Computed values

Task: estimate the transition-state theory on HSE06-D3(BJ)//r²SCAN+rVV10 result for bis(ethylcyclopentadienyl)ruthenium adsorbed on a full inhibitor layer of butylphosphonic acid (bound by BuPO3H2 + OH* → PC4H10O3* + H2O; 1.4 per nm²) on amorphous WO3 with 4.1 OH per nm² (a model of tungsten's native oxide) (1.46 nm² cell) (remark: not checked against measurements; its electronic state is in doubt; one patch of a glass that a learned potential made; with estimated vibrations).
Answer: activation energy for molecular desorption from the Arrhenius equation at 250 °C 1.03 eV, log10 k_des (k_des in s⁻¹) for desorption of the intact molecule at 150 °C 5.9, log10 k_des (k_des in s⁻¹) for desorption of the intact molecule at 250 °C 8.3 and log10 k_des (k_des in s⁻¹) for desorption of the intact molecule at 350 °C 9.9

Task: estimate the r²SCAN on HSE06 geometries result for the oxygen-oxygen pair (Oᵢ–Oᵢ) in alpha-quartz silicon(IV) oxide (P3₂21) (charge +1, spin 1/2, about C2 symmetry, nucleus: O with 2 Si at 1.62 to 1.63 Å, 2.57 Å from the atom with the most spin, mean of 2 alike) (remark: in a test radical the isotropic part was over 25% off the all-electron value).
Answer: ¹⁷O A_iso -8.89 MHz and ¹⁷O axial hyperfine parameter b with A∥ = a + 2b -2.88 MHz

Q: What does DFT-HSE06 give for the boron-vacancy pair (BSi–VO) in sinoite (disilicon dinitride oxide) (charge 0, spin 1/2, about C1 symmetry, nucleus: O with 2 Si at 1.62 Å, 3.78 Å from the atom with the most spin)?
A: The ¹⁷O HFC principal value Aii (lowest in magnitude) is -4.74 MHz, the intermediate-magnitude principal value of the ¹⁷O hyperfine tensor is -4.82 MHz, the ¹⁷O A-tensor eigenvalue of largest magnitude is -6.15 MHz and the core-polarization contribution to the ¹⁷O isotropic hyperfine coupling constant is 0.20 MHz.

Q: What does ωB97X-D3(BJ) give for gaseous AlH2(OH)⁺ (doublet, cation of: dihydrido(hydroxo)aluminium)?
A: The highest Hirshfeld spin population ρ_spin of an individual monatomic H ligand on the central Al is 0.69 and the Hirshfeld spin population on the hydroxo ligand is 0.06.

Q: What does optB88-vdW//r²SCAN+rVV10 give for the reaction O-H* + Ru(tmm)(CO)3 → O-Ru(CO)3(tmm·H)* (Ru(tmm)(CO)3 = tricarbonyl(trimethylenemethane)ruthenium) at a full inhibitor layer of butylphosphonic acid (bound by BuPO3H2 + OH* → PC4H10O3* + H2O; 4.5 per nm²), less one molecule per cell, on hydroxylated m-ZrO₂(1̄11) slab carrying 4.5 bridging OH per nm² (simulation cell cross-section 1.33 nm²) (remark: not checked against measurements; a higher saddle may lie on the way; from a constrained structure, not a true saddle; the reference layer relaxed to a lower form; the true top may be higher)?
A: The ETS relative to the separated reactants is 2.47 eV, the ETS − EIS, with the adsorbed state as initial state (IS) is 3.24 eV and the ΔETS, inhibited minus uninhibited surface, each at its best site is 2.35 eV.

Q: What does DFT-HSE06 give for a substitutional platinum impurity at the indium site (PtIn) in indium monophosphide (InP)?
A: The ZPL energy for hole capture by the -1 charge state is 0.79 eV, the E_rel (h⁺ capture at q = -1) is 0.18 eV, the avg. phonon energy (h⁺ capture at q = -1) is 22 meV, the lower-bound estimate of the Huang–Rhys parameter S for hole trapping in charge state -1 is 8.0, the ΔEb (classical, nonradiative hole capture, q = -1) is 0.52 eV and the PL peak position for radiative hole capture by the -1 charge state is 0.61 eV.

Q: What does r²SCAN+rVV10 give for a free-standing (111) slab of polar orthorhombic (Pca21) HfO₂ with 5 cation layers (polar c axis, 1 O adsorbed as peroxide per 45 Å² cell on each surface) (remark: not checked against measurements; includes the effect of the field from its faces' net charge)?
A: The half the slab's total excess 2D stress along the 7.11 Å lattice vector (tensile positive) is 3.70 N/m, the excess stress per surface transverse to the 7.11 Å cell edge (positive values tensile) is 3.36 N/m and the unsigned excess shear stress τ per film face along the cell's 7.11 Å side is 0.13 N/m.

Task: estimate the ωB97M-V//ωB97X-D3(BJ) result for the electron-attachment-induced cleavage of vapor-phase SiOI into neutral SiI and the atomic oxygen anion (remark: not checked against measurements).
Answer: 0 K thermochemical threshold energy 4.15 eV

Task: estimate the ωB97M-V/SMD//B3LYP-D4 with no outer waters result for the complex formation step C₂H₃N₃ + [In(H₂O)₆]³⁺ ⇌ [In(C₂H₃N₃)(H₂O)₅]³⁺ + H₂O in aqueous medium (ligand, in any protonation state: 1,2,4-triazole) (remark: this method missed its lab check; the method's mean absolute error on like measurements is 8.1 log units).
Answer: log K for binding at 25 °C 1.5 and standard molar Gibbs energy of reaction at 25 °C -8.5 kJ/mol

Q: What does r²SCAN + Boltzmann transport give for hexagonal niobium(II) sulfide (NbS) (P6̄m2) (remark: this method missed its lab check)?
A: The electron-phonon resistivity at 295 K along [100] is 23.3 μΩ-cm, the phonon-limited electrical resistivity along c at 295 K is 12.9 μΩ-cm and the phonon-limited electrical resistivity at 295 K, averaged over directions is 18.3 μΩ-cm.

Task: estimate the r²SCAN+rVV10 result for h-BN (monolayer, free-standing), defect: Cl_N (remark: depends on the cell's size; not checked against measurements).
Answer: formation energy when neutral (from Cl2 gas and N2 gas) 4.60 eV

Q: What does rev-vdW-DF2//r²SCAN+rVV10 give for the etch reaction Co(s) + CH3COOH(g) → Co(CH3COO)(g) + 0.5 H2(g) of bulk Co (P63/mmc) (remark: only r2SCAN+rVV10 has a lab check's verdict; its electronic state is in doubt)?
A: The overall ΔE per removed atom is 3.90 eV.

Task: estimate the r²SCAN+rVV10 result for the reaction SiHCl3(g) → SiCl3* + H* (dissociative adsorption) at the two atoms of one dimer (bare Si and bare Si) on clean Si(001)-(2×1) (periodic surface cell, 2.36 nm²) (remark: this method missed its lab check on barriers).
Answer: surface reaction barrier from the adsorbed reactant, E_act 0.33 eV, ETS relative to separated reactants -0.08 eV, activation energy for the back reaction 2.41 eV and Ea,overall (largest energy increase from any state to a later one) 0.33 eV

Task: estimate the RPBE result for a Ga dangling bond (backed by three N) near the interface of Al2O3 on Al0.25Ga0.75N(0001) (0.9 Å into the Al0.25Ga0.75N from interface 1, the Ga face, (0001), of Al0.25Ga0.75N against Al2O3, total charge 0, reaction: Ga-H + H′2 → Ga-H′ + HH′) (remark: one path at one site in one model; not checked against measurements).
Answer: initial-state energy EIS referenced to the isolated neutral passivated dangling bond and H₂(g) 1.31 eV, ΔETS relative to a lone neutral passivated DB and H₂ gas 2.39 eV and final-state energy EFS measured from the neutral passivated site and gas-phase H₂ at infinite separation 0.91 eV

Q: What does HSE06 (relaxed in HSE06) give for Cl_O in a-Ga₂O₃ (O site, d(Ga–O) = 1.83, 1.91, 1.92 Å in the defect-free cell, EF = E_CBM, chemical potentials from ½Cl₂ and ½O₂) (remark: a learned potential made the glass; not checked against measurements; one site in one model; the ion has left its site, so it's more like an interstitial near a neutral vacancy)?
A: The E_form, charge state -1 is 3.19 eV.

Task: estimate the harmonic transition-state theory on RPBE//rev-vdW-DF2 result for the elementary step HN(CH₃)₂* → N(CH₃)₂* + H* on Si-terminated MoSi₂(101̄1) (hexagonal phase).
Answer: log10 kf(200 °C) in s⁻¹ 6.1, log10 kf(300 °C) in s⁻¹ 7.4, log10 kf(400 °C) in s⁻¹ 8.3, base-10 logarithm of the per-site reverse rate constant in s⁻¹ at 300 °C and unit coverages 5.4 and log10 γ at 300 °C, γ = reaction probability per gas-surface collision -6.9

Q: What does PBE0-D3(BJ)//ωB97X-D3(BJ) give for the gas-phase dissociative electron attachment e⁻ + tBu → CMe2⁻ + CH3 (parent molecule: tert-butyl radical) (remark: not checked against measurements)?
A: The 0 K thermochemical threshold energy is 3.82 eV.

Task: estimate the DFT-r2SCAN result for the (001) antiphase boundary in cubic Cu₃Pt (Pm3̄m) (rigid-body shift (1/2)[110]) (remark: this method missed its lab check).
Answer: planar fault energy -15.2 mJ/m²

Q: What does DFT-HSE06 give for orthorhombic TaNi₂TeSe (Pnma) (after r2SCAN structural relaxation, unit cell with b < a < c) (remark: without dispersion, so weakly bound layers or chains may lie too far apart)?
A: The ballistic conductance per unit area across the (111) plane is 0.423 ×10¹⁵ S/m².

Q: What does harmonic transition-state theory on RPBE//rev-vdW-DF2 give for the reaction HCOOH* → CHOH* + O* on Mo(110) precovered with 1.7 PhEt per nm² (1.75 nm² cell, PhEt: ethylbenzene) (remark: the search may have missed a lower arrangement of the layer)?
A: The log10 kf(200 °C) in s⁻¹ is 8.7, the log10 kf(300 °C) in s⁻¹ is 9.5, the log10 kf(400 °C) in s⁻¹ is 10.1 and the base-10 logarithm of the per-site reverse rate constant in s⁻¹ at 300 °C and unit coverages is -2.1.

Q: What does r²SCAN-D4/SMD//B3LYP-D4 with 12 explicit outer waters give for the aqueous equilibrium [V(H2O)6]²⁺ ⇌ [V(OH)(H2O)5]⁺ + H⁺ (remark: the same calculation in ωB97M-V/SMD missed its lab check; the method's mean absolute error on like measurements is 2.6 log units)?
A: The pKa value at 25 °C is 5.4.

Q: What does transition-state theory with Eckart tunneling on CCSD(T)//ωB97X-D3(BJ) give for the gas-phase reaction between WOCl₄ and HCl yielding the addition product W(OH)Cl₅ (remark: not checked against measurements; may be far slower at low pressure; its basis overbinds saddles with such heavy atoms, so the barrier is probably too low)?
A: The log10(k∞/cm³ molecule⁻¹ s⁻¹) at 100 °C is -26.7, the log10(k∞/cm³ molecule⁻¹ s⁻¹) at 200 °C is -23.9, the log10(k∞/cm³ molecule⁻¹ s⁻¹) at 300 °C is -22.0 and the log10(k∞/cm³ molecule⁻¹ s⁻¹) at 400 °C is -20.7.

Task: estimate the r²SCAN with HSE06 band edges result for a substitutional germanium impurity at the yttrium site (GeY) in cubic yttrium(III) oxide (substitutional site 8a, coordination number 6 with O ligands, mean bond length at the site 2.28 Å) (remark: this method missed its lab check on levels).
Answer: ZPL energy for hole capture by the -1 charge state 3.12 eV, E_rel (h⁺ capture at q = -1) 1.27 eV, avg. phonon energy (h⁺ capture at q = -1) 50 meV, lower-bound estimate of the Huang–Rhys parameter S for hole trapping in charge state -1 25.5, ΔEb (classical, nonradiative hole capture, q = -1) 0.67 eV and luminescence band width at 300 K for capture of a hole by the defect with charge -1 0.69 eV

Task: estimate the RPBE on rescaled r²SCAN geometries result for a freestanding (0001) thin film (t = 0.64 nm) of hexagonal elemental ruthenium (Ru) (P6₃/mmc) (3 monolayers) (remark: this method missed its lab check on elements' work functions).
Answer: work function Φ 4.77 eV

Q: What does r²SCAN with semicore states give for an O atom (bonded to 1 Ga and 3 Zn at 1.90 to 2.03 Å) in amorphous In-Ga-Zn-O (In:Ga:Zn = 1:1:2) (pristine structure from quench run 3) (remark: such values missed their lab check; a learned potential made the glass)?
A: The electric quadrupole coupling constant C_Q of the O-17 nucleus is -1.16 MHz.

Q: What does LAK on r²SCAN geometries give for a Ga atom (bonded to 4 O; 2.60 Å from the defect) at an O vacancy (charge +2; the missing O was bonded to 3 In and 1 Ga; nearest metals In at 2.2 Å, In at 2.4 Å, Ga at 2.6 Å, In at 2.8 Å and In at 3.8 Å) in amorphous In-Ga-Zn oxide (In:Ga:Zn = 4:1:1) (remark: such values missed their lab check; a learned potential made the glass)?
A: The ⁷¹Ga quadrupole coupling constant (C_Q) is 25.9 MHz.

Q: What does RPBE on r²SCAN geometries give for a substitutional gold impurity at the tantalum site (AuTa) in cubic tantalum(IV) carbide (TaC) (Fm3̄m) (chemical-potential range limited by precipitation of the pure elements or by vacancies forming spontaneously, without other compounds as competing phases) (remark: not checked against measurements)?
A: The solution energy of Au under Ta-rich conditions, relative to bulk Au is 5.77 eV and the solution energy of Au under C-rich conditions, relative to bulk Au is 5.35 eV.

Task: estimate the HISS result for an oxygen vacancy defect (VO) in monoclinic hafnium zirconate (HfZrO₄) (Pc) (on the O sublattice with 2 Hf and 2 Zr neighbours, average bond length 2.19 Å, total magnetization 0 μB for q = 0 and 1 μB for q = -1, in a metastable structure at q = 0).
Answer: ΔQ (0/-1) 2.24 amu^½ Å and largest atomic displacement between the 0 and -1 charge states 0.14 Å

Q: What does r²SCAN with semicore states give for the 40 In atoms in amorphous In-Ga-Zn-O (In:Ga:Zn = 5:1:3) (pristine structure from quench run 3) (remark: such values missed their lab check, which had only other elements; a learned potential made the glass)?
A: The overall mean magnitude of the ¹¹⁵In NMR quadrupolar coupling C_Q is 216 MHz, the mean absolute ¹¹⁵In quadrupolar coupling constant C_Q over the 21 sites coordinated by 5 O atoms is 218 MHz and the mean absolute ¹¹⁵In quadrupolar coupling constant C_Q over the 18 sites coordinated by 6 O atoms is 208 MHz.

Task: estimate the harmonic transition-state theory on optB88-vdW//rev-vdW-DF2 result for the reaction Mo((CH3)3CN)* → Mo(CH3C(CH2)(CH3)N)* + H* on Mo/N-terminated β-Mo2N(001) (remark: the same calculation in rev-vdW-DF2 missed its lab check on barriers; the program warned about an electronic state).
Answer: log10 kf(200 °C) in s⁻¹ 4.1, log10 kf(300 °C) in s⁻¹ 5.5 and log10 kf(400 °C) in s⁻¹ 6.5

Q: What does B2GP-PLYP-D3(BJ)//ωB97X-D3(BJ) give for the process ScF₃(g) + e⁻ → ScF₂(g) + F⁺(g) + 2e⁻ (remark: not checked against measurements)?
A: The 0 K thermochemical threshold energy is 24.16 eV.

Task: estimate the DFT-r2SCAN result for a Ga atom (bonded to 5 O; to 4 O without the defect; 3.53 Å from the defect) at interstitial H (charge -1; as H on metal; nearest metals In at 1.8 Å, Zn at 2.2 Å, Zn at 2.9 Å, Zn at 2.9 Å and Ga at 3.1 Å) in amorphous In-Ga-Zn-O (In:Ga:Zn = 1:3:2) (remark: such values missed their lab check; a learned potential made the glass; usually not the lowest form at this charge; includes a lasting rearrangement of the glass; the sign means little, as η is near 1).
Answer: ⁷¹Ga quadrupole coupling constant (C_Q) -20.1 MHz and electric field gradient asymmetry parameter 0.95